Simulation summary

Within PET-MAD-S 1.6 (machine-learned potential), ordered Zr0.125Ti0.875Se (#8) (remark: doubtful: the cells may differ in a second way, such as a distortion that only some of them made, so their differences needn't come from the stated change) is found to have an energy of mixing ΔE_mix (reference states: TiSe and ZrSe, both in space group Pnma) of 8.768 meV atom⁻¹.